Q: What does r2SCAN+rVV10 give for a Ni atom (bonded to 2 O and 2 N) of gaseous bis(1-dimethylamino-2-propoxo)nickel (Ni(dmap)2) (isolated molecule)?
A: The bond length Ni-O is 1.83 Å and the bond length Ni-N is 1.92 Å.

Task: estimate the RPBE ΔSCF on r2SCAN+rVV10 geometries result for an F atom (bonded to C, and to Ti of the surface; F-C 1.33 Å, F-surface Ti 2.41 Å) of intact adsorbed hexafluorobutadiene on clean C54-TiSi2(001) slab (coverage 0.64 per nm²) (remark: not checked against measurements; the thin slab distorts; the surface is metastable, as it has a lower form; at best metastable, as a reacted form is lower).
Answer: core-level F 1s binding-energy shift (relative to F bonded to C in gaseous C4F6, 1.31 Å from its heavy neighbour, after adding the adsorbate-free surface's work function) -1.98 eV

Task: estimate the r²SCAN result for an O atom (bonded to 1 Ga and 3 Zn; 2.73 Å from the defect) at interstitial H (charge -1; as H on metal; nearest metals Zn at 1.5 Å, In at 2.0 Å, In at 3.3 Å, Zn at 3.6 Å and In at 3.7 Å) in a-InGaZnO (In:Ga:Zn = 1:1:2) (remark: not checked against measurements; a learned potential made the glass; usually not the lowest form at this charge; includes a lasting rearrangement of the glass; without the cell's charged background, about 0.2 eV higher per unit of positive charge; with the core hole its sign may differ).
Answer: initial-state O 1s binding-energy shift (relative to its element's mean in the defect-free film) 0.31 eV and initial-state O 1s binding-energy shift (relative to the same atom without the defect) -0.13 eV

Task: estimate the HSE06 on r2SCAN geometries result for a Ga atom (neighbours O at 1.87, 1.89, 1.89 and 2.01 Å; nearest metal Ga at 2.86 Å; 1.73 Å from the defect) at an O vacancy (charge +1; the missing O was bonded to 3 Ga; nearest metals Ga at 1.7 Å, Ga at 1.9 Å, Ga at 2.4 Å, Ga at 3.3 Å and Ga at 3.6 Å) in amorphous form of Ga2O3 (remark: a learned potential made the glass; this form is never the stable one in HSE06).
Answer: net s spin on the atom (in its PAW sphere) 0.051 electrons, net p spin on the atom (in its PAW sphere) 0.055 electrons and net d spin on the atom (in its PAW sphere) 0.015 electrons

Task: estimate the transition-state theory with Eckart tunneling on CCSD(T)//ωB97X-D3(BJ) result for the gas-phase ligand exchange GeCl4 + Si2H6 → GeHCl3 + SiH3SiH2Cl (remark: not checked against measurements; its basis overbinds saddles with such heavy atoms, so the barrier is probably too low).
Answer: log10 of the rate constant in cm³ molecule⁻¹ s⁻¹ (100 °C, high-pressure limit) -39.0, log10 of the rate constant in cm³ molecule⁻¹ s⁻¹ (200 °C, high-pressure limit) -33.6, log10 of the rate constant in cm³ molecule⁻¹ s⁻¹ (300 °C, high-pressure limit) -30.1 and log10 of the rate constant in cm³ molecule⁻¹ s⁻¹ (400 °C, high-pressure limit) -27.6

Q: What does transition-state theory with Eckart tunneling on PBE0-D3(BJ)//ωB97X-D3(BJ) give for the gas-phase reaction Si(CH3)2(N(CH3)2)2 + SiH(NH2)3 → SiH(CH3)2(N(CH3)2) + Si(NH2)3(N(CH3)2) (second reactant: a molecular model of a hydride on nitride; surface modeled: silicon nitride) (remark: not checked against measurements)?
A: The log10 of the rate constant in cm³ molecule⁻¹ s⁻¹ (100 °C, high-pressure limit) is -29.6, the log10 of the rate constant in cm³ molecule⁻¹ s⁻¹ (200 °C, high-pressure limit) is -26.9, the log10 of the rate constant in cm³ molecule⁻¹ s⁻¹ (300 °C, high-pressure limit) is -25.2 and the log10 of the rate constant in cm³ molecule⁻¹ s⁻¹ (400 °C, high-pressure limit) is -23.9.

Task: estimate the r2SCAN+rVV10 result for GaMe3 adsorbed on a free monolayer of h-BN (coverage 0.74 per nm², intact) (remark: not checked against measurements).
Answer: adsorption energy (negative if bound) -0.53 eV

Task: estimate the r2SCAN on r2SCAN+rVV10 geometries result for a C atom (bonded to 2 O and C) of intact adsorbed EtCOOH on amorphous Al2O3 with a surface OH density of 7.2 nm⁻² (coverage 0.90 per nm²) (remark: one small patch, and a learned potential made the glass; the surface is metastable, as it has a lower form).
Answer: Bader charge of C (ground state) 1.63 e

Q: What does r2SCAN+rVV10//PBE0-D3(BJ) give for the gas-phase reaction Al(CH3CH(CH2)CH3)F2 → AlF2 + CH3CH(CH2)CH3 (remark: not checked against measurements)?
A: The reaction enthalpy at 298 K is 310.8 kJ/mol.

Task: estimate the GGA-PBEsol result for a periodic stack of TiO2 and HfO2 (001) layers sharing one rutile lattice (3 and 1 cation planes in turn, stress-free, space group Imma, the ideal rutile cell's axes a ≤ b, single domain at 0 K and fixed strain) (remark: the same calculation in r2SCAN+rVV10 missed its lab check; undoped rutile TiO2 comes out much too soft).
Answer: mean static permittivity 151, static permittivity normal to the layers 314, static permittivity along a 68.9, static permittivity along b 68.9 and static permittivity along c 314

Task: estimate the ωB97X-D3(BJ) result for the product complex of the gas-phase protolysis CoCp2 + N2H4 → Co(NH2NH)Cp + CpH (doublet).
Answer: H-C distance (bond that the reaction forms) 1.11 Å and H-C Mayer bond order (bond that the reaction forms) 0.90

Q: What does DD-r2SCAN give for zirconium-site antimony (Sb_{Zr}) in m-O2Zr (in its lowest form at each charge) (remark: not checked against measurements)?
A: The transition level above valence band (+1/-1) is 3.72 eV, the pressure coefficient of the transition level's height above the valence band (+1/-1) is 37 meV/GPa and the pressure coefficient of the transition level's depth below the conduction band (+1/-1) is -35 meV/GPa.

Task: estimate the HSE06 on r2SCAN geometries result for an O atom (bonded to 1 In and 3 Zn; 2.89 Å from the defect) at an O vacancy holding one H (charge -1; as H on metal; the missing O was bonded to 1 Ga and 3 Zn; nearest metals Zn at 2.0 Å, Ga at 2.0 Å, In at 2.1 Å, Zn at 2.8 Å and Ga at 2.9 Å) in amorphous InGaZnO4 (cooled at 3 K/ps) (remark: such values missed their lab check; a learned potential made the glass; metals trap two of the electrons, and in HSE06 such forms are almost never as stable as charge +1).
Answer: quadrupole coupling C_Q of ¹⁷O 1.51 MHz

Task: estimate the r²SCAN result for L21 Cu2InTi (r2SCAN structure).
Answer: ballistic conductance per area (across the (001) plane) 0.565 ×10¹⁵ S/m², ballistic conductance per area (across the (110) plane) 0.598 ×10¹⁵ S/m² and ballistic conductance per area (across the (111) plane) 0.639 ×10¹⁵ S/m²

Q: What does r2SCAN with half a core hole give for an O atom (neighbours In at 2.06 Å (which has 5 O), In at 2.16 Å (6 O), In at 2.19 Å (6 O), In at 2.32 Å (6 O)) in amorphous indium-gallium oxide (3:1 In:Ga) (defect-free, quenched sample 2, 1 eV broadening, energy scale calibrated to ZnO's measured peak) (remark: such values missed their lab check; a learned potential made the glass)?
A: The onset of the O K-edge absorption (where the cross-section reaches 0.25 Mb) is 531.39 eV, the centroid of the O K-edge absorption (over 528 to 548 eV) is 538.65 eV, the peak energy of the O K-edge absorption (1st of 3 peaks) is 533.6 eV, the peak energy of the O K-edge absorption (2nd of 3 peaks) is 537.8 eV and the peak energy of the O K-edge absorption (3rd of 3 peaks) is 540.3 eV.

Task: estimate the r2SCAN+rVV10 result for the reaction O-H* + Ru(tmm)(CO)3 → O-Ru(CO)3(tmm·H)* (Ru(tmm)(CO)3 = tricarbonyl(trimethylenemethane)ruthenium) at a full inhibitor layer of (dimethylamino)trimethylsilane (bound by SiMe3(NMe2) + H* → SiC3H9* + C2H7N; 2.7 per nm²), less one molecule per cell, on a-MoO3 surface (4.1 OH nm⁻²) representing the native oxide of molybdenum (1.46 nm² cell) (remark: not checked against measurements; a structure isn't fully relaxed; from a constrained structure, not a true saddle; one patch of a glass that a learned potential made).
Answer: activation barrier (from the adsorbed state) 0.79 eV

Q: What does r2SCAN+rVV10 give for Hf0.5Zr0.5O2:Ca (Pca2₁, 3.12% cation-site substitution, 1.56% of O sites vacant for charge balance) ((001) film at -1% biaxial strain, one quasi-random Zr16Hf15CaO63 cell) (remark: not checked against measurements)?
A: The mean static permittivity (at fixed strain) is 22.2, the static permittivity normal to the film (at fixed strain) is 24.4, the mean optical permittivity is 4.84, the static permittivity along the long axis a (at fixed strain) is 19.3, the static permittivity along b (at fixed strain) is 23.0 and the static permittivity along the polar axis c (at fixed strain) is 24.4.

Q: What does ωB97M-V//ωB97X-D3(BJ) give for the gas-phase dissociation Al(iBu)3⁻ → Al(iBu)2 + iBu⁻ (remark: not checked against measurements; the ion is at best metastable)?
A: The dissociation energy at 0 K is 3.42 eV.

Q: What does HSE give for wurtzite-type AlN with zinc substituted on 25% and molybdenum on 8.33% of the cation sites (stress-free, one quasi-random Al32Zn12Mo4N48 cell) (remark: the same calculation in r2SCAN+rVV10 missed its lab check)?
A: The electromechanical coupling kt² is 4.5 %.

Q: What does r2SCAN on r2SCAN+rVV10 geometries give for the reaction Si-CH3 + HF → Si-F + CH4 of one molecule with one Si-CH3 bond in porous organosilica glass (SiCOH) with Me/Si = 2/3 (simulation cell: Si27C18O45H54) (at one 1.84 Å bond picked as typical, with the attacked Si bonded to 3 O and 1 C, and the leaving C to 3 H and 1 Si at angles of 110°, 111° and 112° to the bond) (remark: the same calculation in r2SCAN+rVV10 missed its lab check on reaction energies; the glass is a bond-switching model)?
A: The reaction energy (from the free gas and the empty glass, with the by-product removed to the gas, negative if favourable) is -1.66 eV.

Task: estimate the DFT-LDA result for wurtzite ZnO with Li on 4.17% of the cation sites and Ga on 4.17% of the cation sites (stress-free, one quasi-random Zn44Li2Ga2O48 cell) (remark: not checked against measurements).
Answer: static permittivity perpendicular to c (at fixed strain) 9.22 and static permittivity along c (at fixed strain) 9.99

Q: What does r²SCAN give for In2O3 (Ia-3) at a substitutional Sb doping level of 1.9×10²¹/cm³ (6.25% of In positions) (periodic array of neutral dopants, site beside 6 O, at the undoped r2SCAN lattice, no spin-orbit coupling) (remark: not checked against measurements)?
A: The shift of the valence band edge on doping (aligned at the host's cores) is -0.070 eV, the spectral weight kept by the valence band edge is 95 % and the share of the valence band edge on Sb is 0.3 %.

Task: estimate the HSE result for interstitial Cl in ferroelectric LiTaO3 [R3c] (with the pure elements as reservoirs) (remark: a lower state may be missing; an unsure finite-size correction; not checked against measurements).
Answer: formation energy with Fermi level at valence band top (charge +5) -4.09 eV

Q: What does r2SCAN-D4//ωB97X-D3(BJ) give for the gas-phase ligand exchange ScCl3 + Al(N(CH3)2)3 → Sc(N(CH3)2)Cl2 + Al(N(CH3)2)2Cl (remark: not checked against measurements)?
A: The reaction enthalpy at 298 K is -4.3 kJ/mol.